| Crystal | Symmetry | Functional | Enthalpy of formation [eV per atom] |
|---|---|---|---|
| NaAl12 | I4/mmm | r2SCAN | 0.1 |
| Ce3Co2Si4 | C2/m, no. 12 | r2SCAN | -0.7 |